BiCd2HfO6 in R3 / r2SCAN meta-GGA / density of states at the Fermi level 0.15 per eV per atom
CaO4Ti2 in Cmcm, orthorhombic / r2SCAN+U / electron band mass 2.30 m0